DFT results

r2SCAN+rVV10 gives a Br atom (in Br2HHfO; bonded to Hf, and to Hf of the surface; one of 2 alike) of the adsorbed product of the step O-HfBr3* + H2O → O-HfBr2(OH)* + HBr (earlier: HfBr4 binds at O-H and loses Br as HBr) on hydroxylated ($\bar{1}$11) face of monoclinic-phase HfO$_2$ bearing 2.3 terminal and 2.3 bridging OH groups per square nanometer (coverage 0.76 per nm²) (remark: the product may have lower forms) a bond length Br-Hf of 2.74 Å, a bond length Br-Hf (to the surface) of 2.95 Å and a height above the adsorbate-free surface's top heavy atom of 1.1 Å.
r2SCAN+rVV10 predicts that a Br atom (in Br3Hf; bonded to Hf; one of 3 alike) of reacted HfBr4 (split into Br3ClHf (with Cl from the slab, with no bond to the surface) and Br (on Si)) on chlorine-passivated Si(100)-2×1 surface with a single Cl on every dimer atom (coverage 0.85 per nm²) (remark: other products may be lower) has a bond length Br-Hf of 2.45 Å and a height above the adsorbate-free surface's top heavy atom of 6.1 Å.
r2SCAN+rVV10 predicts that a Br atom (in Br2H2HfN; bonded to Hf; one of 2 alike) of the adsorbed product of the step O-HfBr3* + NH3 → O-HfBr2(NH2)* + HBr (earlier: HfBr4 binds at O-H and loses Br as HBr) on α-cristobalite SiO$_2$(101) surface with 4.9 single silanol groups per nm² (coverage 0.61 per nm²) (remark: the product may have lower forms) has a bond length Br-Hf of 2.49 Å and a height above the adsorbate-free surface's top heavy atom of 2.9 Å.